DFT results

monoclinic Ti3CO3 [No. 11] by r2SCAN → crystal density 4.54 g/cm^3, decomposition energy (negative if stable) 27 meV per atom, cohesive energy 6.86 eV/atom, density of states at the Fermi level 0.25 per eV per atom
rhombohedral ScInO3 (10-17) [No. 148] by r2SCAN → surface energy 1.5 J/m²
tetragonal RuIn3 [No. 136] by r2SCAN → mean atomic volume 22 Å^3/atom
tetragonal CoIn3 (001) [No. 136], no spin by RPBE → surface energy 0.6 J/m²
orthorhombic AgHg2BS4 [No. 31] by HSE06 → computed band gap 1.7 eV
orthorhombic TbAl4 (103) [No. 74] by r2SCAN → surface energy 1.3 J/m²
black dioptase (copper metasilicate) [No. 148] by r2SCAN+U → largest atom-resolved magnetic moment 0.71 μB, magnetisation μ0M 0.00 T, energetic preference for ferromagnetism over the lowest-lying alternative ordering -14 meV per magnetic atom
monoclinic Ti2NbC2 [No. 15], isolated F impurity by r2SCAN → solution energy of F on the C site -3.23 eV, ΔH_sol(F on C site) at saturation 1.59 eV, volume change per F atom substituting for C 0.2 Å³